- MnNi6Ga in P4/mmm: SevenNet-0 (machine-learned potential) atomic volume 11.3 Å³/atom
- Zr2Te5S in Pm: rev-vdW-DF2 atomic volume 28.1 Å³/atom
- ScGa3N4 in P-43m: r²SCAN atomic volume 12.2 Å³/atom
- Mg3Sn5O8 in Cmm2: r2SCAN+D3(BJ) atomic volume 17.2 Å³/atom